First-principles data

r2SCAN gives a Ga atom (bonded to 4 O; 3.14 Å from the defect) at an O vacancy holding one H (charge -1; as H on metal; the missing O was bonded to 1 In and 2 Ga; nearest metals Ga at 1.7 Å, In at 1.9 Å, Ga at 2.1 Å, Ga at 3.1 Å and Ga at 3.6 Å) in amorphous indium gallium oxide with an atomic In:Ga ratio of 1:5 (remark: not checked against measurements; a learned potential made the glass; metals trap two of the electrons, and in HSE06 such forms are almost never as stable as charge +1; without the cell's charged background, about 0.2 eV higher per unit of positive charge; with the core hole its sign may differ) a Ga 1s BE shift (initial state only) vs. mean Ga BE of the defect-free film of -0.05 eV and an initial-state Ga 1s core-level binding energy shift relative to the same atom in the defect-free structure of -0.40 eV.

r2SCAN gives a Ga atom (bonded to 4 O; 3.24 Å from the defect) at interstitial H (charge -1; as H on metal; nearest metals Ga at 1.6 Å, Zn at 1.8 Å, Ga at 2.8 Å, Ga at 2.9 Å and In at 3.1 Å) in amorphous In-Ga-Zn oxide (In:Ga:Zn = 1:4:1) (remark: not checked against measurements; a learned potential made the glass; usually not the lowest form at this charge; includes a lasting rearrangement of the glass; without the cell's charged background, about 0.2 eV higher per unit of positive charge; with the core hole its sign may differ) a Ga 1s BE shift (initial state only) vs. mean Ga BE of the defect-free film of 0.06 eV and an initial-state Ga 1s core-level binding energy shift relative to the same atom in the defect-free structure of -0.06 eV.

r2SCAN gives a Ga atom (neighbours O at 1.84, 1.84 and 1.94 Å; H at 1.54 Å; nearest metal Ga at 2.92 Å; 1.54 Å from the defect) at an O vacancy with one H 3.0 Å away (charge -1; as H on metal; the missing O was bonded to 3 Ga; the metals nearest to the vacant site are Ga at 1.5 Å, Ga at 1.8 Å, Ga at 2.3 Å, Ga at 3.2 Å and Ga at 3.5 Å) in Ga2O3 with an amorphous structure (remark: not checked against measurements; a learned potential made the glass; metals trap two of the electrons; without the cell's charged background, about 0.2 eV higher per unit of positive charge; with the core hole its sign may differ) a Ga 1s BE shift (initial state only) vs. mean Ga BE of the defect-free film of -0.72 eV and an initial-state Ga 1s core-level binding energy shift relative to the same atom in the defect-free structure of -0.75 eV.

r2SCAN predicts that a Ga atom (bonded to 5 O; 2.64 Å from the defect) at interstitial H (charge +1; as a hydroxyl; nearest metals Ga at 2.6 Å, Ga at 2.6 Å, Ga at 2.7 Å, Ga at 3.1 Å and In at 3.3 Å) in amorphous indium gallium oxide with an atomic In:Ga ratio of 1:2 (remark: not checked against measurements; a learned potential made the glass; includes a lasting rearrangement of the glass; without the cell's charged background, about 0.2 eV higher per unit of positive charge; with the core hole its sign may differ) has a Ga 1s BE shift (initial state only) vs. mean Ga BE of the defect-free film of 0.17 eV and an initial-state Ga 1s core-level binding energy shift relative to the same atom in the defect-free structure of 0.07 eV.

r2SCAN predicts that a Ga atom (bonded to 5 O; 2.80 Å from the defect) at an O vacancy holding two H (charge +2; as one H on metal and a hydroxyl; the missing O was bonded to 2 Ga and 1 Zn; nearest metals Ga at 1.8 Å, Ga at 2.1 Å, Zn at 2.5 Å, Ga at 2.9 Å and Ga at 3.1 Å) in amorphous gallium zinc oxide with an atomic Ga:Zn ratio of 5:1 (remark: not checked against measurements; a learned potential made the glass; without the cell's charged background, about 0.2 eV higher per unit of positive charge; with the core hole its sign may differ) has a Ga 1s BE shift (initial state only) vs. mean Ga BE of the defect-free film of 0.27 eV and an initial-state Ga 1s core-level binding energy shift relative to the same atom in the defect-free structure of 0.14 eV.

r2SCAN gives a Ga atom (bonded to 4 O; 3.73 Å from the defect) at an O vacancy holding two H (charge 0; as two H on metals; the missing O was bonded to 2 In and 2 Ga; nearest metals Ga at 1.8 Å, In at 2.3 Å, Ga at 2.5 Å, In at 2.6 Å and Ga at 3.5 Å) in amorphous In-Ga oxide (In:Ga = 3:1) (remark: not checked against measurements; a learned potential made the glass; with the core hole its sign may differ) a Ga 1s BE shift (initial state only) vs. mean Ga BE of the defect-free film of -0.33 eV and an initial-state Ga 1s core-level binding energy shift relative to the same atom in the defect-free structure of -0.03 eV.

r2SCAN gives a Ga atom (bonded to 4 O; 3.46 Å from the defect) at interstitial H (charge -1; as a hydroxyl; nearest metals Zn at 2.4 Å, Ga at 2.5 Å, Ga at 2.6 Å, Zn at 2.6 Å and Ga at 2.9 Å) in amorphous gallium zinc oxide with an atomic Ga:Zn ratio of 1:1 (remark: not checked against measurements; a learned potential made the glass; metals trap two of the electrons; without the cell's charged background, about 0.2 eV higher per unit of positive charge; with the core hole its sign may differ) a Ga 1s BE shift (initial state only) vs. mean Ga BE of the defect-free film of -0.29 eV and an initial-state Ga 1s core-level binding energy shift relative to the same atom in the defect-free structure of 0.05 eV.

r2SCAN predicts that a Ga atom (bonded to 4 O; 2.63 Å from the defect) at interstitial H (charge -1; as a hydroxyl; nearest metals Ga at 2.5 Å, Ga at 2.6 Å, Ga at 2.6 Å, In at 2.8 Å and In at 2.8 Å) in amorphous In-Ga-Zn oxide (In:Ga:Zn = 3:2:1) (remark: not checked against measurements; a learned potential made the glass; it may ionize in a larger cell; metals trap two of the electrons, and in HSE06 such forms are almost never as stable as charge +1; includes a lasting rearrangement of the glass; without the cell's charged background, about 0.2 eV higher per unit of positive charge; with the core hole its sign may differ) has a Ga 1s BE shift (initial state only) vs. mean Ga BE of the defect-free film of 0.05 eV and an initial-state Ga 1s core-level binding energy shift relative to the same atom in the defect-free structure of 0.04 eV.

r2SCAN predicts that a Ga atom (bonded to 4 O; 3.20 Å from the defect) at interstitial H (charge +1; as a hydroxyl; nearest metals Ga at 2.4 Å, Zn at 2.4 Å, Zn at 2.5 Å, Ga at 2.6 Å and Zn at 2.7 Å) in amorphous Ga-Zn oxide (Ga:Zn = 1:5) (remark: not checked against measurements; a learned potential made the glass; without the cell's charged background, about 0.2 eV higher per unit of positive charge; with the core hole its sign may differ) has a Ga 1s BE shift (initial state only) vs. mean Ga BE of the defect-free film of 0.05 eV and an initial-state Ga 1s core-level binding energy shift relative to the same atom in the defect-free structure of 0.01 eV.

r2SCAN gives a Ga atom (bonded to 5 O; 3.34 Å from the defect) at an O vacancy holding one H (charge +1; as H on metal; the missing O was bonded to 2 In, 1 Ga and 1 Zn; nearest metals Zn at 2.0 Å, In at 2.2 Å, In at 2.3 Å, Ga at 2.5 Å and In at 3.3 Å) in amorphous In-Ga-Zn oxide (In:Ga:Zn = 1:2:1) (remark: not checked against measurements; a learned potential made the glass; without the cell's charged background, about 0.2 eV higher per unit of positive charge; with the core hole its sign may differ) a Ga 1s BE shift (initial state only) vs. mean Ga BE of the defect-free film of -0.02 eV and an initial-state Ga 1s core-level binding energy shift relative to the same atom in the defect-free structure of 0.11 eV.

r2SCAN predicts that a Ga atom (neighbours O at 1.89, 1.89, 1.90 and 2.16 Å; H at 1.69 Å; nearest metal Ga at 3.09 Å; 1.69 Å from the defect) at interstitial H (charge -1; as H on metal; nearest metals Ga at 1.7 Å, In at 2.2 Å, In at 2.8 Å, Ga at 2.9 Å and Ga at 3.1 Å) in amorphous indium gallium oxide with an atomic In:Ga ratio of 2:1 (remark: not checked against measurements; a learned potential made the glass; the structure isn't a minimum in HSE06; usually not the lowest form at this charge; without the cell's charged background, about 0.2 eV higher per unit of positive charge; with the core hole its sign may differ) has a Ga 1s BE shift (initial state only) vs. mean Ga BE of the defect-free film of -0.17 eV and an initial-state Ga 1s core-level binding energy shift relative to the same atom in the defect-free structure of -0.23 eV.

r2SCAN predicts that a Ga atom (bonded to 5 O; 3.62 Å from the defect) (the higher in shift of 2 such) at an O vacancy (charge 0; the missing O was bonded to 1 In and 2 Ga; nearest metals In at 1.3 Å, Ga at 1.8 Å, Ga at 2.4 Å, In at 3.3 Å and Zn at 3.5 Å) in amorphous In-Ga-Zn oxide (In:Ga:Zn = 2:3:1) (remark: not checked against measurements; a learned potential made the glass; with the core hole its sign may differ) has a Ga 1s BE shift (initial state only) vs. mean Ga BE of the defect-free film of -0.04 eV and an initial-state Ga 1s core-level binding energy shift relative to the same atom in the defect-free structure of 0.06 eV.

r2SCAN predicts that a Ga atom (bonded to 4 O; 3.97 Å from the defect) at interstitial H (charge +1; as a hydroxyl; nearest metals Ga at 2.4 Å, Ga at 2.4 Å, Ga at 2.6 Å, Ga at 2.9 Å and Ga at 2.9 Å) in amorphous gallium zinc oxide with an atomic Ga:Zn ratio of 2:1 (remark: not checked against measurements; a learned potential made the glass; includes a lasting rearrangement of the glass; without the cell's charged background, about 0.2 eV higher per unit of positive charge; with the core hole its sign may differ) has a Ga 1s BE shift (initial state only) vs. mean Ga BE of the defect-free film of -0.05 eV and an initial-state Ga 1s core-level binding energy shift relative to the same atom in the defect-free structure of -0.13 eV.

r2SCAN gives a Ga atom (bonded to 4 O; 3.57 Å from the defect) at an O vacancy holding one H (charge +1; as H on metal; the missing O was bonded to 1 Ga and 3 Zn; nearest metals Zn at 1.8 Å, Zn at 1.8 Å, Zn at 2.7 Å, Zn at 2.9 Å and Ga at 2.9 Å) in a-In–Ga–Zn–O with cation ratio In:Ga:Zn = 1:3:6 (remark: not checked against measurements; a learned potential made the glass; includes a lasting rearrangement of the glass; without the cell's charged background, about 0.2 eV higher per unit of positive charge; with the core hole its sign may differ) a Ga 1s BE shift (initial state only) vs. mean Ga BE of the defect-free film of 0.18 eV and an initial-state Ga 1s core-level binding energy shift relative to the same atom in the defect-free structure of -0.01 eV.

r2SCAN gives a Ga atom (bonded to 4 O; 3.43 Å from the defect) at an O vacancy holding one H (charge -1; as H on metal; the missing O was bonded to 1 In, 1 Ga and 1 Zn; nearest metals Ga at 1.5 Å, In at 1.9 Å, Zn at 2.4 Å, Ga at 3.4 Å and Ga at 3.6 Å) in amorphous In-Ga-Zn oxide (In:Ga:Zn = 2:1:1) (remark: not checked against measurements; a learned potential made the glass; it may ionize in a larger cell; metals trap two of the electrons, and in HSE06 such forms are almost never as stable as charge +1; without the cell's charged background, about 0.2 eV higher per unit of positive charge; with the core hole its sign may differ) a Ga 1s BE shift (initial state only) vs. mean Ga BE of the defect-free film of 0.10 eV and an initial-state Ga 1s core-level binding energy shift relative to the same atom in the defect-free structure of 0.01 eV.